First-principles data

Task: estimate the TPSS result for Hf2TiRu (P4/mmm, #123) (-1.5% isotropic strain within the (001) plane) (remark: doubtful).
Answer: energy relative to the unstrained cell 6.156 meV/atom

Task: estimate the HSE06 result for ZnCdGe2P3As (P1, #1) (remark: doubtful: it includes the strain energy of another functional's geometry).
Answer: energy of formation -0.2 eV/atom

Q: What does r2SCAN+rVV10 give for Hf4CAs (I41md)?
A: The volume is 19 Å³/atom.

Q: What does r2SCAN give for Pb6CdS7 (I4/mmm, #139)?
A: The hole mass (harmonic mean over directions) is 0.246 m_e.

Q: What does r2SCAN give for Fr2ZnCdAs2 (P-6m2) (+1% biaxial strain in the (0001) plane)?
A: The lattice constant a is 4.486 Å, the lattice constant c is 12.01 Å, the density is 6.141 g/cm³, the mean distance to the nearest neighbour is 3.039 Å, the shortest distance from Fr to its first shell of neighbours is 3.936 Å and the longest distance from Fr to its first shell of neighbours is 4.486 Å.

Task: estimate the SevenNet-l3i5 (machine-learned potential) result for Ba3Ga4Sn2 (C2/m) (remark: without LO-TO splitting).
Answer: top optical phonon 172 cm-1

Task: estimate the MS-B86bl result for YCuO3 (R-3c).
Answer: volume 11 Å³/atom

Task: estimate the SevenNet-l3i5 (machine-learned potential) result for Zr2CrMnCo2 (Cmcm, #63) (+3% isotropic strain within the (100) plane).
Answer: energy relative to the unstrained cell 20.03 meV/atom and mean in-plane stress, positive in tension 7.011 GPa